Simulation summary

tetragonal Ru5 Sn1 Ti4 (P4/mmm); r2SCAN; permittivity at 633 nm (ε1) 22; permittivity at 633 nm (ε2) 34